the lead mercury selenide Pb3Hg2Se5 in #166 was studied in PBEsol, where its density of states within about 0.2 eV of the Fermi level equals 0.108 states/eV per atom.